Simulation summary

DFT (PBEsol) gives B2 Be3 Co1 Cr3 in P-62m a mass density of 5.72 g/cm^3, an energy above the lowest-energy combination of other phases of 171 meV/atom and a Fermi-level density of states of 0.59 per eV per atom.
r2SCAN meta-GGA predicts that Al1 Ga1 P2 in I-42d has a mass density of 3.23 g/cm^3, an energy above the lowest-energy combination of other phases of 4 meV/atom and an E_coh per atom of 3.93 eV per atom.
rev-vdW-DF2 predicts that As1 C1 F7 O1 in Cm has a mass density of 2.79 g/cm^3 and an energy above the lowest-energy combination of other phases of 26 meV/atom.
r2SCAN meta-GGA predicts that Nb3 Ni1 O13 Pb3 Sb1 in Cc has a mass density of 7.22 g/cm^3 and an E_coh per atom of 5.56 eV per atom.
r2SCAN meta-GGA gives Er1 Ru4 Zr3 in Im-3m a mass density of 9.96 g/cm^3, an energy above the lowest-energy combination of other phases of 20 meV/atom and a Fermi-level density of states of 0.26 per eV per atom.
r2SCAN meta-GGA gives Be5 Pt1 Te6 in P-4m2 a mass density of 5.98 g/cm^3, an energy above the lowest-energy combination of other phases of 41 meV/atom and an E_coh per atom of 3.63 eV per atom.
r2SCAN meta-GGA predicts that antifluorite diberyllium boride has a mass density of 2.01 g/cm^3, an energy above the lowest-energy combination of other phases of 106 meV/atom, an E_coh per atom of 4.54 eV per atom and a Fermi-level density of states of 0.24 per eV per atom. Measurements on Be2B (Fm-3m) find a density of 1.89 g/cm³ (theoretical density).
r²SCAN+U predicts that delafossite copper(I) aluminate in R-3m has a mass density of 5.12 g/cm^3 and an energy above the lowest-energy combination of other phases of -43 meV/atom. Experiment gives it a density of 5.06 g/cm³ (delafossite).